Relaxed structures from a DFT study of Ce on Ge's site in GeSi3 (P-4m2)

They can include metastable forms and reference structures, such as a clean host or a free molecule. Learned potentials proposed many of the starting structures, and made any amorphous part.

A periodic cell (CeGe11Si36, charge -3, net moment 1 μB), relaxed in DD-RSH-CAM:
48
Lattice="-3.8855 -7.7711 -5.4926 3.8855 -7.7711 5.4926 -7.7711 3.8855 5.4926" pbc="T T T"
Si -1.994 -9.681 -2.755
Si -1.992 -5.851 -2.748
Si -5.742 -5.81 -2.716
Si -1.935 -11.622 -1.449
Si -5.788 -7.767 -1.383
Si -1.912 -7.765 -1.415
Si -5.746 -3.895 -1.362
Si -1.907 -3.917 -1.439
Ge -0.016 -11.802 0.003
Ge -3.84 -11.66 0.025
Ge -3.835 -7.77 0.041
Ge 0.018 -7.769 0.029
Ge -3.801 -3.885 0.036
Ge -7.722 -7.763 0.051
Ge -7.603 -3.863 0.121
Si 0 -13.832 1.33
Si -0.013 -9.812 1.329
Si -0.015 -5.733 1.324
Si -0.023 -1.715 1.349
Si -3.867 -9.727 1.443
Si -3.858 -5.824 1.448
Si -7.751 -5.831 1.481
Si -3.834 -1.97 1.475
Si -7.755 -1.914 1.489
Si 1.905 -9.84 2.697
Si 1.885 -5.71 2.702
Si -1.9 -9.753 2.771
Si -5.768 -9.747 2.842
Si -5.797 -5.847 2.814
Si -1.9 -5.817 2.781
Si -1.871 -1.964 2.796
Si -5.793 -1.928 2.809
Si 0.709 -7.795 3.153
Si -5.798 -7.788 4.149
Si -1.813 -7.785 4.093
Si -5.799 -3.88 4.125
Si -1.93 -3.895 4.139
Si -5.788 0.033 4.118
Si -5.627 -11.646 4.235
Ge -3.807 -7.758 5.532
Ge -7.764 0.157 5.491
Ge 0.127 -7.787 5.584
Ge -3.864 -3.892 5.576
Si -3.848 -5.832 6.976
Si 0.055 -5.813 6.951
Si -3.862 -1.928 6.97
Si -1.864 -5.76 8.318
Ce -4.542 -3.892 9.989

A periodic cell (CeGe11Si36, net moment 2 μB), relaxed in DD-RSH-CAM:
48
Lattice="-3.8855 -7.7711 -5.4926 3.8855 -7.7711 5.4926 -7.7711 3.8855 5.4926" pbc="T T T"
Ce -3.592 -7.606 -4.549
Si -5.914 -5.836 -2.761
Si -1.962 -11.728 -1.428
Si -5.829 -7.789 -1.442
Si -1.949 -7.765 -1.439
Si -5.884 -3.891 -1.433
Si -1.982 -3.818 -1.407
Ge -7.883 -3.88 -0.065
Ge -3.885 -7.776 -0.04
Ge -3.933 -3.903 -0.02
Si 0.02 -9.76 1.346
Si -3.869 -9.722 1.338
Si -7.788 -5.834 1.332
Si 0.017 -5.843 1.347
Si -7.786 -1.93 1.324
Si -3.916 -1.929 1.321
Si -3.894 -5.838 1.37
Si 0.002 -2.587 1.786
Si 0.009 -12.642 2.04
Si -5.812 -9.723 2.648
Si -1.935 -9.743 2.685
Si 1.94 -9.659 2.746
Si -5.847 -5.83 2.689
Si -1.937 -5.835 2.69
Si -2.03 -1.984 2.75
Si -5.845 -1.948 2.682
Si -9.639 -5.881 2.799
Si -9.607 -1.871 2.809
Si -5.963 -11.64 3.97
Si -5.802 -7.795 3.985
Si -1.926 -7.79 4.016
Si -5.833 -3.889 4.022
Si -5.82 0.013 3.987
Si -1.989 -3.926 4.078
Si 2.156 -7.777 4.168
Ge -7.745 -7.819 5.364
Ge -3.883 -7.765 5.419
Ge 0.058 -7.787 5.364
Ge -7.762 -0.028 5.379
Ge -3.919 -0.022 5.443
Ge -7.754 -3.904 5.459
Ge -3.925 -3.917 5.483
Ge -0.02 -3.896 5.453
Si -0.029 -5.871 6.798
Si -3.918 -5.865 6.865
Si -3.905 -1.955 6.856
Si -1.945 -5.814 8.162
Si -5.828 -2.013 8.23

A periodic cell (CeGe11Si36, charge +2, net moment 2 μB), relaxed in DD-RSH-CAM with forces of up to 0.15 eV/Å left:
48
Lattice="-3.8855 -7.7711 -5.4926 3.8855 -7.7711 5.4926 -7.7711 3.8855 5.4926" pbc="T T T"
Ce -3.875 -7.586 -4.357
Si -5.909 -5.745 -2.688
Si -1.976 -11.715 -1.43
Si -5.786 -7.772 -1.438
Si -1.971 -7.772 -1.446
Si -5.946 -3.828 -1.351
Si -1.98 -3.822 -1.391
Ge -3.877 -7.787 -0.005
Ge -7.973 -3.875 -0.016
Ge -3.935 -3.893 -0.006
Si -7.789 -5.847 1.328
Si -7.794 -1.917 1.334
Si -3.885 -1.941 1.344
Si 0.012 -9.805 1.37
Si -3.877 -9.733 1.383
Si 0.014 -5.896 1.373
Si -3.876 -5.834 1.371
Si -0.004 -2.58 1.658
Si -0.001 -12.644 1.937
Si -5.847 -9.745 2.671
Si -1.937 -9.732 2.713
Si -5.838 -5.83 2.668
Si -1.927 -5.823 2.705
Si -5.842 -1.962 2.668
Si -9.672 -5.883 2.751
Si -1.994 -1.99 2.754
Si -9.637 -1.857 2.793
Si -6.082 -11.659 4.03
Si -5.748 -7.79 3.955
Si -1.857 -7.776 4.017
Si -5.828 -3.9 4.011
Si -5.807 -0.01 3.964
Si 2.199 -7.772 4.052
Si -1.945 -3.925 4.1
Ge -7.716 -7.813 5.29
Ge -7.745 -0.135 5.338
Ge -3.833 -7.779 5.398
Ge 0.133 -7.771 5.427
Ge -7.748 -3.933 5.447
Ge -3.906 -0.008 5.406
Ge -3.918 -3.901 5.457
Ge 0.003 -3.89 5.486
Si -3.885 -5.866 6.812
Si -3.885 -1.939 6.813
Si -0.004 -5.837 6.854
Si -5.786 -5.816 8.196
Si -1.975 -5.817 8.18
Si -5.797 -1.972 8.187

A periodic cell (CeGe11Si36, charge +2, atomic moments summing to 1.5 μB), relaxed in HSE06 with forces of up to 0.13 eV/Å left:
48
Lattice="-3.8855 -7.7711 -5.4926 3.8855 -7.7711 5.4926 -7.7711 3.8855 5.4926" pbc="T T T"
Ce -3.868 -7.61 -4.379
Si -5.914 -5.744 -2.683
Si -1.978 -11.714 -1.421
Si -5.79 -7.778 -1.438
Si -1.97 -7.78 -1.447
Si -5.924 -3.824 -1.354
Si -1.975 -3.828 -1.384
Ge -3.878 -7.783 -0.012
Ge -7.945 -3.874 -0.015
Ge -3.926 -3.892 0
Si -7.785 -5.85 1.329
Si -7.794 -1.915 1.336
Si -3.884 -1.942 1.347
Si -3.881 -9.725 1.379
Si 0.009 -9.734 1.369
Si 0.015 -5.904 1.38
Si -3.878 -5.837 1.369
Si -0.004 -2.541 1.594
Si -0.007 -12.735 1.876
Si -5.848 -9.74 2.675
Si -1.939 -9.719 2.715
Si -9.679 -5.893 2.747
Si -5.836 -5.834 2.675
Si -1.931 -5.831 2.709
Si -5.839 -1.963 2.67
Si -1.988 -2.002 2.753
Si -9.644 -1.859 2.798
Si -6.043 -11.664 4.021
Si -5.761 -7.79 3.976
Si -1.872 -7.773 4.035
Si -5.818 -3.901 4.017
Si -5.808 -0.016 3.971
Si 2.174 -7.776 4.051
Si -1.948 -3.929 4.103
Ge -7.729 -7.749 5.313
Ge -7.743 -0.165 5.343
Ge -3.843 -7.774 5.41
Ge 0.122 -7.773 5.433
Ge -7.746 -3.915 5.434
Ge -3.906 -0.009 5.407
Ge -3.912 -3.901 5.464
Ge -0.004 -3.888 5.489
Si -3.89 -5.863 6.819
Si -0.005 -5.835 6.85
Si -3.883 -1.936 6.813
Si -5.79 -5.82 8.2
Si -1.973 -5.825 8.18
Si -5.793 -1.973 8.193

A periodic cell (CeGe11Si36, charge +1, atomic moments summing to 1 μB), relaxed in HSE06:
48
Lattice="-3.8855 -7.7711 -5.4926 3.8855 -7.7711 5.4926 -7.7711 3.8855 5.4926" pbc="T T T"
Ce -3.841 -7.718 -4.509
Si -5.887 -5.76 -2.719
Si -1.976 -7.77 -1.461
Si -1.99 -11.714 -1.431
Si -5.783 -7.768 -1.431
Si -5.846 -3.833 -1.373
Si -1.958 -3.825 -1.411
Ge -7.846 -3.872 -0.053
Ge -3.868 -7.777 -0.005
Ge -3.879 -3.884 -0.005
Si -7.765 -5.831 1.327
Si -7.773 -1.925 1.336
Si -3.888 -1.924 1.339
Si -3.887 -9.716 1.385
Si 0.005 -9.695 1.374
Si 0.011 -5.882 1.377
Si -3.877 -5.823 1.374
Si 0 -12.84 1.741
Si -0.014 -2.6 1.65
Si -5.829 -9.751 2.714
Si -1.944 -9.708 2.717
Si -9.675 -5.887 2.738
Si -5.831 -5.824 2.695
Si -1.938 -5.829 2.72
Si -5.827 -1.945 2.686
Si -1.997 -1.992 2.763
Si -9.656 -1.867 2.761
Si -5.781 -7.782 3.994
Si -5.814 -3.882 4.033
Si -5.777 0.007 3.987
Si -5.973 -11.646 4.098
Si -1.93 -7.771 4.057
Si 2.107 -7.781 4.131
Si -1.965 -3.925 4.114
Ge -7.757 -7.665 5.308
Ge -7.736 -0.139 5.328
Ge -3.883 -7.756 5.444
Ge 0.053 -7.766 5.404
Ge -7.76 -3.895 5.429
Ge -3.884 -0.017 5.442
Ge -3.913 -3.902 5.496
Ge -0.012 -3.883 5.494
Si -0.014 -5.847 6.845
Si -3.884 -5.85 6.873
Si -3.882 -1.945 6.863
Si -5.814 -5.782 8.221
Si -1.94 -5.784 8.217
Si -5.816 -2.002 8.223

A periodic cell (CeGe11Si36, atomic moments summing to 1.4 μB), relaxed in HSE06 with forces of up to 0.21 eV/Å left:
48
Lattice="-3.8855 -7.7711 -5.4926 3.8855 -7.7711 5.4926 -7.7711 3.8855 5.4926" pbc="T T T"
Ce -3.787 -7.424 -4.577
Si -5.9 -5.78 -2.706
Si -1.993 -11.732 -1.457
Si -5.801 -7.796 -1.452
Si -1.957 -7.799 -1.464
Si -5.878 -3.844 -1.375
Si -1.935 -3.823 -1.39
Ge -3.87 -7.776 -0.038
Ge -7.865 -3.893 -0.036
Ge -3.895 -3.901 -0.014
Si -3.869 -9.721 1.34
Si -7.789 -1.942 1.347
Si -3.891 -1.943 1.345
Si 0.011 -9.816 1.364
Si -7.788 -5.85 1.35
Si 0.004 -5.929 1.352
Si -3.881 -5.84 1.37
Si -0.006 -2.369 1.493
Si 0.01 -12.523 2.042
Si -5.803 -9.749 2.667
Si -1.945 -9.726 2.703
Si -9.708 -5.904 2.734
Si -5.836 -5.841 2.687
Si -1.936 -5.847 2.708
Si -5.835 -1.963 2.687
Si -1.968 -2.006 2.729
Si -9.636 -1.875 2.807
Si -5.952 -11.638 4.042
Si -5.789 -7.804 3.984
Si -5.821 -3.906 4.032
Si -5.813 -0.014 4.003
Si -1.938 -7.786 4.052
Si 2.102 -7.775 4.13
Si -1.968 -3.928 4.085
Ge -7.766 -7.846 5.307
Ge -3.893 -7.777 5.446
Ge 0.045 -7.79 5.399
Ge -7.764 -3.96 5.437
Ge -7.742 -0.155 5.398
Ge -3.894 -0.019 5.435
Ge -3.907 -3.916 5.481
Ge -0.012 -3.904 5.47
Si -0.014 -5.864 6.835
Si -3.887 -1.954 6.849
Si -3.896 -5.86 6.87
Si -5.821 -5.788 8.232
Si -1.942 -5.811 8.208
Si -5.835 -2.018 8.2

A periodic cell (CeGe11Si36, charge -1, atomic moments summing to 1 μB), relaxed in HSE06 with forces of up to 0.12 eV/Å left:
48
Lattice="-3.8855 -7.7711 -5.4926 3.8855 -7.7711 5.4926 -7.7711 3.8855 5.4926" pbc="T T T"
Ce -3.783 -7.213 -4.699
Si -1.959 -9.808 -2.763
Si -5.886 -5.809 -2.711
Si -1.966 -11.738 -1.454
Si -5.808 -7.813 -1.45
Si -1.944 -7.821 -1.47
Si -5.87 -3.877 -1.369
Si -1.947 -3.845 -1.388
Ge -3.862 -7.783 -0.047
Ge -7.866 -3.897 -0.032
Ge -3.899 -3.9 0.012
Si -3.857 -9.72 1.342
Si -0.004 -5.913 1.334
Si 0.009 -9.817 1.365
Si -7.798 -5.855 1.361
Si -3.884 -5.854 1.38
Si 0.008 -2.171 1.398
Si -7.781 -1.952 1.361
Si -3.865 -1.936 1.368
Si 0.024 -12.395 2.201
Si -5.789 -9.749 2.67
Si -1.936 -9.743 2.721
Si -1.934 -5.861 2.716
Si -5.842 -5.847 2.695
Si -5.819 -1.956 2.696
Si -1.923 -2.02 2.732
Si -9.635 -1.905 2.809
Si -5.94 -11.654 4.02
Si -5.802 -7.808 3.999
Si -5.833 -3.906 4.033
Si -5.829 -0.018 4.036
Si -1.929 -7.798 4.062
Si 2.099 -7.789 4.088
Si -1.967 -3.935 4.083
Ge -7.763 -7.867 5.361
Ge 0.067 -7.796 5.398
Ge -7.775 -3.968 5.446
Ge -3.893 -0.031 5.45
Ge -3.891 -7.787 5.452
Ge -3.908 -3.927 5.475
Ge 0.001 -3.909 5.466
Ge -7.758 -0.101 5.451
Si -0.01 -5.87 6.839
Si -3.904 -5.863 6.874
Si -3.886 -1.97 6.861
Si -5.832 -5.813 8.23
Si -1.943 -5.832 8.208
Si -5.849 -2.019 8.194

A periodic cell (CeGe11Si36, charge -2, atomic moments summing to 1.2 μB), relaxed in HSE06 with forces of up to 0.11 eV/Å left:
48
Lattice="-3.8855 -7.7711 -5.4926 3.8855 -7.7711 5.4926 -7.7711 3.8855 5.4926" pbc="T T T"
Si -1.986 -9.696 -2.769
Si -5.745 -5.808 -2.695
Si -1.973 -5.832 -2.739
Si -1.928 -11.63 -1.433
Si -5.788 -7.774 -1.375
Si -1.92 -7.772 -1.42
Si -1.903 -3.9 -1.412
Si -5.746 -3.89 -1.342
Ge -0.005 -11.775 0.018
Ge -3.837 -11.665 0.032
Ge -3.835 -7.773 0.031
Ge 0.006 -7.776 0.011
Ge -3.802 -3.883 0.049
Ge -7.724 -7.766 0.051
Ge -7.605 -3.869 0.125
Si -0.014 -9.782 1.348
Si -0.03 -5.771 1.331
Si -0.025 -1.766 1.348
Si 0.007 -13.782 1.369
Si -3.85 -9.72 1.434
Si -3.852 -5.836 1.442
Si -7.738 -5.836 1.477
Si -3.832 -1.968 1.483
Si -7.745 -1.922 1.49
Si 1.91 -9.809 2.699
Si 1.882 -5.722 2.681
Si -5.75 -9.748 2.832
Si -1.901 -9.744 2.787
Si -5.788 -5.849 2.814
Si -1.905 -5.822 2.792
Si -1.872 -1.971 2.801
Si -5.788 -1.928 2.813
Si 0.73 -7.779 3.222
Si -1.827 -7.782 4.117
Si -5.801 -3.884 4.13
Si -5.787 0.029 4.127
Si -5.601 -11.658 4.216
Si -5.795 -7.792 4.152
Si -1.925 -3.896 4.152
Ge -3.818 -7.77 5.541
Ge -7.756 0.115 5.505
Ge 0.105 -7.785 5.609
Ge -3.865 -3.896 5.566
Si -3.841 -5.832 6.965
Si 0.068 -5.812 6.958
Si -3.849 -1.942 6.963
Si -1.857 -5.775 8.306
Ce -4.495 -3.85 10.047

A periodic cell (CeGe11Si36, charge -4, atomic moments summing to 1.2 μB), relaxed in HSE06:
48
Lattice="-3.8855 -7.7711 -5.4926 3.8855 -7.7711 5.4926 -7.7711 3.8855 5.4926" pbc="T T T"
Si -1.942 -9.727 -2.72
Si -5.739 -5.798 -2.719
Si -1.956 -5.834 -2.711
Si -1.895 -11.671 -1.421
Si -5.771 -7.77 -1.425
Si -1.89 -7.781 -1.426
Si -1.891 -3.9 -1.401
Si -5.792 -3.895 -1.339
Ge -3.835 -11.685 0.01
Ge -7.693 -7.777 0.018
Ge -3.823 -7.775 0.002
Ge 0.013 -7.8 0.045
Ge -3.821 -3.888 0.035
Ge -7.702 -3.864 0.088
Si 0.022 -5.779 1.347
Si 0.036 -13.801 1.392
Si 0.016 -9.825 1.35
Si -3.837 -9.724 1.398
Si -7.741 -5.842 1.446
Si -3.85 -5.839 1.426
Si 0.047 -1.78 1.382
Si -3.835 -1.993 1.492
Si -7.751 -1.918 1.472
Si -5.743 -9.752 2.785
Si -1.897 -9.773 2.754
Si -5.791 -5.857 2.795
Si -1.892 -5.832 2.769
Si -1.843 -1.99 2.781
Si -5.796 -1.942 2.815
Si 0.741 -7.788 3.211
Si -5.791 -7.809 4.116
Si -1.826 -7.807 4.071
Si -5.808 -3.896 4.129
Si -1.936 -3.914 4.136
Si -5.778 0.038 4.109
Si -5.756 -11.622 4.204
Ce 3.096 -7.818 4.697
Ge -7.748 -7.928 5.514
Ge -3.814 -7.771 5.504
Ge -7.737 0.107 5.516
Ge 0.07 -7.818 5.608
Ge -3.866 -3.913 5.573
Si 0.057 -5.835 6.939
Si -3.845 -1.94 6.948
Si -3.846 -5.852 6.964
Si -5.838 -5.942 8.211
Si -5.825 -1.869 8.204
Si -1.867 -5.75 8.303

A periodic cell (CeGe11Si36, charge -3, atomic moments summing to 0.9 μB), relaxed in HSE06 with forces of up to 0.12 eV/Å left:
48
Lattice="-3.8855 -7.7711 -5.4926 3.8855 -7.7711 5.4926 -7.7711 3.8855 5.4926" pbc="T T T"
Si -2.002 -9.678 -2.767
Si -1.995 -5.852 -2.753
Si -5.744 -5.804 -2.71
Si -1.934 -11.608 -1.445
Si -5.793 -7.77 -1.385
Si -1.906 -7.767 -1.419
Si -1.912 -3.925 -1.433
Si -5.751 -3.892 -1.349
Ge -0.017 -11.785 0.011
Ge -3.838 -11.662 0.029
Ge -7.732 -7.765 0.045
Ge -3.834 -7.77 0.028
Ge 0.018 -7.77 0.032
Ge -3.804 -3.886 0.043
Ge -0.003 -3.745 0.007
Ge -7.614 -3.865 0.123
Si -0.009 -13.816 1.329
Si -0.005 -9.805 1.341
Si -0.014 -5.741 1.332
Si -0.033 -1.722 1.328
Si -3.86 -9.722 1.434
Si -3.858 -5.831 1.444
Si -7.752 -5.834 1.477
Si -3.838 -1.969 1.477
Si -7.756 -1.913 1.484
Si 1.918 -9.837 2.711
Si 1.889 -5.704 2.71
Si -5.76 -9.753 2.836
Si -1.898 -9.757 2.771
Si -5.797 -5.847 2.815
Si -1.901 -5.81 2.784
Si -1.871 -1.971 2.794
Si -5.796 -1.927 2.81
Si 0.738 -7.789 3.154
Si -5.801 -7.794 4.149
Si -1.786 -7.785 4.086
Si -5.801 -3.879 4.131
Si -5.802 0.036 4.12
Si -5.635 -11.656 4.238
Si -1.93 -3.893 4.152
Ge -3.799 -7.761 5.52
Ge 0.143 -7.788 5.59
Ge -3.869 -3.893 5.58
Si -3.851 -5.841 6.968
Si 0.058 -5.815 6.952
Si -3.861 -1.928 6.97
Si -1.868 -5.762 8.308
Ce -4.549 -3.878 9.975

A periodic cell (CeGe11Si36), relaxed in HSE06 with forces of up to 0.18 eV/Å left:
48
Lattice="-3.8855 -7.7711 -5.4926 3.8855 -7.7711 5.4926 -7.7711 3.8855 5.4926" pbc="T T T"
Si -2.004 -9.764 -2.755
Si -5.921 -5.915 -2.749
Si -5.851 -3.942 -1.467
Si -1.964 -11.711 -1.432
Si -5.865 -7.85 -1.422
Si -1.963 -7.78 -1.45
Si -1.962 -3.814 -1.348
Ge -3.901 -7.775 -0.056
Ge -7.855 -3.9 -0.078
Ge -3.944 -3.918 0.007
Ge -0.001 -3.89 0.014
Ce -10.998 -3.445 0.699
Si -3.853 -9.724 1.308
Si -7.815 -1.948 1.318
Si 0.038 -9.722 1.378
Si -3.92 -5.864 1.387
Si 0.015 -5.852 1.39
Si -7.848 -5.84 1.355
Si -3.939 -1.952 1.363
Si -0.144 -2.063 1.482
Si -0.027 -12.646 2.098
Si -5.801 -9.705 2.603
Si -1.933 -9.768 2.683
Si -1.952 -5.888 2.714
Si -5.886 -5.842 2.701
Si -5.883 -1.959 2.703
Si 1.971 -9.665 2.787
Si 1.959 -5.916 2.773
Si -2.061 -2.055 2.797
Si -9.622 -1.848 2.847
Si -5.85 -11.679 3.835
Si -5.807 -7.812 4.002
Si -1.892 -7.837 4.037
Si -5.854 -3.903 4.04
Si -5.874 -0.012 4.042
Si -2.001 -3.988 4.106
Si 2.245 -7.79 4.22
Ge -7.752 -7.786 5.404
Ge -3.868 -7.784 5.419
Ge 0.114 -7.829 5.385
Ge -7.78 -3.88 5.462
Ge -3.935 -3.934 5.491
Ge -0.018 -3.924 5.46
Ge -3.944 -0.018 5.453
Si -0.007 -5.907 6.79
Si -3.921 -1.959 6.849
Si -3.927 -5.881 6.862
Si -1.939 -5.898 8.127

A periodic cell (CeGe11Si36, charge +2), relaxed in HSE06 with forces of up to 0.13 eV/Å left:
48
Lattice="-3.8855 -7.7711 -5.4926 3.8855 -7.7711 5.4926 -7.7711 3.8855 5.4926" pbc="T T T"
Ce -3.915 -7.494 -4.437
Si -5.905 -5.715 -2.689
Si -2.035 -11.684 -1.48
Si -1.991 -7.78 -1.477
Si -5.775 -7.771 -1.45
Si -1.925 -3.823 -1.363
Si -5.936 -3.814 -1.326
Ge -3.873 -7.789 -0.013
Ge -7.95 -3.886 -0.003
Ge -3.906 -3.888 -0.015
Si -7.788 -5.854 1.339
Si -7.782 -1.927 1.345
Si -3.885 -9.73 1.384
Si 0.011 -5.992 1.399
Si -3.871 -5.835 1.355
Si -0.023 -2.407 1.407
Si -3.883 -1.947 1.353
Si 0.018 -9.877 1.454
Si -0.011 -12.559 1.892
Si -5.842 -9.776 2.701
Si -1.962 -9.717 2.745
Si -9.732 -5.86 2.679
Si -5.828 -5.835 2.662
Si -1.936 -5.826 2.712
Si -5.838 -1.975 2.684
Si -1.954 -1.973 2.711
Si -9.652 -1.832 2.768
Si -5.728 -7.79 3.957
Si -5.814 -3.922 4.028
Si -5.799 -0.031 3.987
Si -6.077 -11.667 4.106
Si -1.876 -7.76 4.054
Si 2.182 -7.766 4.125
Si -1.934 -3.903 4.079
Ge -7.752 -7.884 5.192
Ge -3.844 -7.775 5.435
Ge 0.108 -7.771 5.449
Ge -7.765 -4 5.42
Ge -7.718 -0.25 5.375
Ge -3.886 -0.008 5.412
Ge -3.893 -3.896 5.456
Ge -0.01 -3.892 5.492
Si -3.868 -5.848 6.834
Si -3.873 -1.945 6.828
Si -0.016 -5.836 6.869
Si -5.754 -5.804 8.245
Si -1.971 -5.81 8.231
Si -5.798 -2 8.201

A periodic cell (CeGe11Si36, charge +2, atomic moments summing to 1.5 μB), relaxed in DD-RSH-CAM with forces of up to 0.19 eV/Å left:
48
Lattice="-3.8855 -7.7711 -5.4926 3.8855 -7.7711 5.4926 -7.7711 3.8855 5.4926" pbc="T T T"
Ce -3.865 -7.651 -4.389
Si -5.916 -5.763 -2.692
Si -1.972 -11.723 -1.408
Si -5.792 -7.781 -1.43
Si -1.969 -7.777 -1.446
Si -5.902 -3.833 -1.367
Si -1.977 -3.83 -1.394
Ge -3.875 -7.783 -0.014
Ge -7.92 -3.871 -0.022
Ge -3.916 -3.893 -0.004
Si 0.005 -9.718 1.349
Si -7.779 -5.844 1.324
Si -7.789 -1.913 1.326
Si -3.888 -1.938 1.334
Si -3.88 -9.724 1.371
Si 0.01 -5.882 1.366
Si -3.88 -5.836 1.364
Si -0.005 -2.613 1.672
Si -0.009 -12.736 1.896
Si -5.846 -9.726 2.672
Si -1.937 -9.72 2.707
Si -5.836 -5.83 2.68
Si -1.935 -5.83 2.707
Si -5.837 -1.956 2.67
Si -9.664 -5.897 2.759
Si -2.006 -2.006 2.764
Si -9.641 -1.869 2.79
Si -6.003 -11.649 4.019
Si -5.77 -7.785 3.986
Si -1.884 -7.775 4.034
Si 2.142 -7.777 4.048
Si -5.82 -3.892 4.019
Si -5.8 -0.007 3.973
Si -1.955 -3.937 4.114
Ge -7.73 -7.752 5.333
Ge -7.743 -0.13 5.331
Ge -3.85 -7.768 5.41
Ge 0.107 -7.773 5.421
Ge -7.746 -3.903 5.432
Ge -3.906 -0.009 5.414
Ge -3.919 -3.9 5.47
Ge -0.005 -3.887 5.488
Si -3.888 -5.859 6.822
Si -0.008 -5.839 6.837
Si -3.887 -1.935 6.816
Si -5.8 -5.818 8.191
Si -1.967 -5.815 8.181
Si -5.803 -1.973 8.192

A periodic cell (CeGe11Si36, charge +1, atomic moments summing to 1 μB), relaxed in DD-RSH-CAM:
48
Lattice="-3.8855 -7.7711 -5.4926 3.8855 -7.7711 5.4926 -7.7711 3.8855 5.4926" pbc="T T T"
Ce -3.832 -7.719 -4.514
Si -5.887 -5.757 -2.717
Si -1.975 -7.769 -1.461
Si -1.987 -11.717 -1.421
Si -5.786 -7.767 -1.429
Si -5.847 -3.831 -1.367
Si -1.955 -3.822 -1.405
Ge -7.848 -3.872 -0.052
Ge -3.868 -7.776 -0.009
Ge -3.877 -3.882 -0.005
Si -7.768 -5.83 1.327
Si -7.771 -1.926 1.336
Si -3.884 -1.924 1.338
Si -3.882 -9.714 1.379
Si 0.003 -9.687 1.374
Si 0.007 -5.89 1.374
Si -3.879 -5.823 1.369
Si -0.014 -2.621 1.657
Si 0.001 -12.822 1.753
Si -5.826 -9.741 2.706
Si -1.945 -9.707 2.72
Si -9.676 -5.892 2.744
Si -5.832 -5.824 2.693
Si -1.942 -5.83 2.72
Si -5.824 -1.945 2.685
Si -1.996 -1.998 2.769
Si -9.654 -1.863 2.763
Si -5.783 -7.779 3.998
Si -5.813 -3.883 4.032
Si -5.776 0.005 3.99
Si -5.958 -11.644 4.078
Si -1.932 -7.769 4.061
Si 2.095 -7.777 4.12
Si -1.967 -3.931 4.121
Ge -7.756 -7.66 5.315
Ge -7.735 -0.148 5.33
Ge -3.885 -7.759 5.445
Ge 0.051 -7.767 5.404
Ge -7.758 -3.896 5.425
Ge -3.884 -0.015 5.444
Ge -3.916 -3.902 5.497
Ge -0.012 -3.883 5.495
Si -0.013 -5.848 6.842
Si -3.886 -5.852 6.868
Si -3.884 -1.943 6.858
Si -5.815 -5.785 8.22
Si -1.941 -5.792 8.211
Si -5.819 -1.996 8.219

A periodic cell (CeGe11Si36, atomic moments summing to 1.4 μB), relaxed in DD-RSH-CAM with forces of up to 0.11 eV/Å left:
48
Lattice="-3.8855 -7.7711 -5.4926 3.8855 -7.7711 5.4926 -7.7711 3.8855 5.4926" pbc="T T T"
Ce -3.768 -7.423 -4.583
Si -5.901 -5.781 -2.714
Si -1.986 -11.725 -1.452
Si -1.96 -7.792 -1.459
Si -5.799 -7.79 -1.444
Si -5.877 -3.853 -1.369
Si -1.936 -3.828 -1.381
Ge -3.869 -7.786 -0.033
Ge -7.865 -3.883 -0.035
Ge -3.895 -3.897 -0.011
Si -3.869 -9.726 1.347
Si 0.004 -5.926 1.348
Si -7.784 -5.848 1.337
Si -7.788 -1.933 1.345
Si -3.891 -1.937 1.337
Si 0.008 -9.804 1.357
Si -3.882 -5.843 1.362
Si -0.005 -2.39 1.515
Si 0.01 -12.514 2.053
Si -5.807 -9.75 2.672
Si -1.942 -9.731 2.711
Si -9.698 -5.895 2.735
Si -5.837 -5.843 2.684
Si -1.938 -5.843 2.706
Si -5.831 -1.961 2.686
Si -1.976 -1.997 2.733
Si -9.638 -1.871 2.805
Si -5.942 -11.65 4.034
Si -5.795 -7.803 3.989
Si -5.829 -3.907 4.028
Si -5.81 -0.017 4.008
Si -1.937 -7.783 4.05
Si 2.099 -7.787 4.122
Si -1.968 -3.925 4.086
Ge -7.765 -7.841 5.32
Ge -3.893 -7.774 5.439
Ge 0.048 -7.785 5.391
Ge -7.766 -3.956 5.437
Ge -7.74 -0.15 5.4
Ge -3.894 -0.029 5.439
Ge -3.912 -3.919 5.473
Ge -0.01 -3.901 5.466
Si -0.02 -5.863 6.828
Si -3.891 -1.965 6.85
Si -3.902 -5.861 6.862
Si -5.824 -5.801 8.23
Si -1.948 -5.821 8.201
Si -5.837 -2.017 8.206

A periodic cell (CeGe11Si36, charge -1, atomic moments summing to 1 μB), relaxed in DD-RSH-CAM with forces of up to 0.20 eV/Å left:
48
Lattice="-3.8855 -7.7711 -5.4926 3.8855 -7.7711 5.4926 -7.7711 3.8855 5.4926" pbc="T T T"
Ce -3.782 -7.239 -4.689
Si -1.958 -9.81 -2.76
Si -5.884 -5.796 -2.704
Si -5.806 -7.81 -1.454
Si -1.947 -7.82 -1.47
Si -1.963 -11.739 -1.45
Si -5.87 -3.867 -1.357
Si -1.944 -3.836 -1.378
Ge -3.863 -7.782 -0.048
Ge -7.867 -3.896 -0.029
Ge -3.897 -3.898 0.017
Si -3.856 -9.719 1.338
Si -0.005 -5.92 1.334
Si 0.005 -9.805 1.362
Si -7.799 -5.855 1.36
Si -3.885 -5.854 1.378
Si 0.011 -2.203 1.4
Si -7.788 -1.951 1.361
Si -3.864 -1.933 1.367
Si 0.026 -12.378 2.206
Si -5.788 -9.747 2.668
Si -1.939 -9.739 2.724
Si -1.936 -5.861 2.716
Si -5.843 -5.848 2.695
Si -5.821 -1.957 2.694
Si -1.922 -2.021 2.732
Si -9.638 -1.895 2.818
Si -5.924 -11.662 4.007
Si -5.808 -7.808 4.003
Si -5.833 -3.907 4.033
Si -5.825 -0.022 4.036
Si -1.933 -7.795 4.067
Si 2.088 -7.792 4.08
Si -1.967 -3.937 4.085
Ge -7.765 -7.86 5.369
Ge 0.063 -7.796 5.396
Ge -7.777 -3.964 5.44
Ge -7.754 -0.118 5.448
Ge -3.889 -0.028 5.447
Ge -3.896 -7.789 5.452
Ge -3.908 -3.925 5.474
Ge 0.002 -3.906 5.465
Si -0.002 -5.868 6.832
Si -3.904 -5.863 6.868
Si -3.886 -1.968 6.856
Si -5.833 -5.814 8.224
Si -1.938 -5.841 8.199
Si -5.849 -2.016 8.192
